Calculated properties

Formula; Space group; System; experimental value; Method; Remark; Result
orthorhombic Ga8P3As3Sb2; Amm2, #38; Sn at the Ga position (next to 4 As), 1 in 16; -; WC; doubtful: it includes the strain energy of another functional's geometry; energy of substitution 1.18 eV
Ca2Ir3Si; R-3m; -; -; LDA; -; electronic density of states near the Fermi level (within about 0.4 eV) 0.640 states/eV per atom
Zr6VGa2; -; (10-10) film, about 13 Å thick (on the ordered crystal's own axes), with Sn for the outermost Ga; -; PBEsol; -; workfunction 3.89 eV
CsRb2MgBr5; Immm; -; -; r²SCAN+SOC; doubtful; hole effective mass (harmonic mean over directions) 2.299 m₀
orthorhombic Pt3NbTi2; Imma, #74; -; -; PBEsol+DMFT; -; "largest persistent d-electron local moment in the paramagnet 0.296 Bohr magnetons; largest instantaneous d-shell magnetic moment 1.735 Bohr magnetons; quasi-particle mass in units of the bare band mass 1.209"
orthorhombic AuBa(100) surface; Pnma, #62; 4.1 Å film; -; HSE06; -; theoretical band gap Eg 0.00 eV
monoclinic CuSb; P2_1/m, #11; -; -; HSE06; -; theoretical band gap Eg 0.00 eV
cubic RuTiK2O6; Fm-3m, #225; neutral B at an interstitial site, 40-atom cell; -; HSE06; -; electronic density of states near the Fermi level (within about 0.4 eV) 0.236 states/eV per atom
orthorhombic CoAgCl3; Cmc2_1, #36; -; -; HISS; not the ground state; largest local magnetic moment (spin contribution) 2.690 Bohr magnetons
Ag2Al2Se3Te; C2; -; -; PBEsol; -; E_form -0.50 eV atom⁻¹
monoclinic SnNiCuAg; P2_1/m, #11; -; -; LDA; -; electronic density of states near the Fermi level (within about 0.4 eV) 0.398 states/eV per atom
monoclinic WO3; P2_1/c, #14; -; formation enthalpy -201.45 kcal/mol, or -2.1839 eV/atom (298 K, yellow form); HSE06; doubtful: it includes the strain energy of another functional's geometry; E_form -2.12 eV atom⁻¹
rhombohedral Ge2BiGaTe5; R3m, #160; -; -; LDA; -; electronic density of states near the Fermi level (within about 0.4 eV) 0.376 states/eV per atom
tetragonal Sn3AuPd12; P4/mmm, #123; neutral Sn vacancy (site 1 of 2), 32-atom cell; -; r2SCAN; -; "mean outward relaxation of the nearest neighbours around the defect -0.023 Å; max. displacement of host atoms 0.094 Å"
trigonal Zn2SrF6; P-31m, #162; -; -; BEEF-vdW; -; K0 65 GPa
monoclinic Al4Cu3Ir4Mo; C2, #5; -; -; r2SCAN; -; E_form -0.34 eV atom⁻¹
rhombohedral Sn2NaKCl6; R3, #146; neutral Na-on-Sn antisite defect (3-fold site), 30-atom cell; -; HSEsol; doubtful; "total spin magnetic moment of the cell 0.500 Bohr magnetons; largest local magnetic moment (spin contribution) 0.164 Bohr magnetons"
tetragonal InAg2MgBa(100) surface; I-4m2, #119; 4.5 Å film; -; LDA; -; workfunction 3.16 eV
cubic IrPdW6; Pm-3, #200; -; -; r2SCAN; -; E_form 0.12 eV atom⁻¹
L12 Pd3Pu(111) surface; -; 9.3 Å film; -; PBEsol; -; "mean NN distance 2.811 Å; film thickness measured between the outermost atomic centers 7.111 Å; shortest nearest-neighbor distance 2.801 Å"
tetragonal NiCo5NbTa; P4/mmm, #123; neutral Co vacancy (next to 8 Co and 4 Nb), 32-atom cell; -; PBEsol; -; "electronic density of states near the Fermi level (within about 0.4 eV) 0.962 states/eV per atom; spin polarization P close to the Fermi level -21.09 %; total spin magnetic moment of the cell 5.678 Bohr magnetons; largest local magnetic moment (spin contribution) 0.444 Bohr magnetons"
NdCoGe2; Cmcm; -; -; PBEsol; -; net magnetic moment μ 0.81 μB per atom
monoclinic CrTa3Ti4N6; C2/m, #12; -; -; PET-OMat-S (machine-learned potential); -; E_form -1.28 eV atom⁻¹
orthorhombic IrW3Ta4; Pmmm, #47; Nb at the Ta position (next to 2 Ir and 6 W), 1 in 16; -; r²SCAN+SOC; -; electronic density of states near the Fermi level (within about 0.4 eV) 0.481 states/eV per atom
phenacite-type Ge3N4; -; -; -; B3PW91; -; "theoretical widest gap in the density of states around EF 4.026 eV; theoretical E_LUMO − E_HOMO 4.026 eV"
monoclinic Sn2Tl2S3; C2/c, #15; neutral S vacancy (2-fold site), 28-atom cell; -; PBEsol; -; theoretical E_LUMO − E_HOMO 0.139 eV
rhombohedral Sc2MgSe(11-20) surface; R-3m, #166; 3.6 Å film; -; PET-OMat-S (machine-learned potential); -; surface energy per unit area 0.89 J/m²
bcc Mo; -; -; -; rev-vdW-DF2; -; electronic density of states near the Fermi level (within about 0.4 eV) 0.700 states/eV per atom
trigonal AgRuF6; P-31c, #163; -; -; r²SCAN0; doubtful; theoretical widest gap in the density of states around EF 2.722 eV
tetragonal VLaO4; -; K at the vanadium position, 1 in 6; -; PBEsol; -; "total spin magnetic moment of the cell 4 Bohr magnetons; largest local magnetic moment (spin contribution) 0.755 Bohr magnetons"
monoclinic SnGe5(010) surface; P2_1/m, #11; 4.1 Å film, hydrogen-capped; -; HSE06; -; valence band maximum below the vacuum level 5.22 eV
tetragonal CoLaGeN; P4/nmm, #129; -; -; MACE-MPA-0 (machine-learned potential); -; "elastic modulus C44 62.48 GPa; Poisson's ratio νH in the Hill approximation 0.305; longitudinal sound speed in the polycrystalline material 4.996 km/s; vt (polycrystal) 2.644 km/s; elastic Debye temperature θD 349.6 K"